Within PET-OMAD-S (machine-learned potential), Cd1 In1 P1 S1 in R3m (uniaxial ε_[0001] = +2.4%, ε⊥ = 0) is found to have a strain energy per atom of 4.785 meV per atom and a uniaxial tensile stress (negative in compression) of 2.513 GPa.
Within LMBJ, ordered In0.2Al0.8As0.4Sb0.6 in Cm (-1% uniaxial deformation along [010]) is found to have a calculated band gap of 1.31 eV.
N6 Ti2 Y3 Zr1 in C2/m was studied in PET-OMAD-S (machine-learned potential), where its volume equals 11.9 Å³ per atom.
Within rev-vdW-DF2, P1 Pt3 Sr1 in I4mm (constrained to the CaPt3P lattice) is found to have a N(E) within ~0.2 eV of EF of 0.601 states/eV per atom.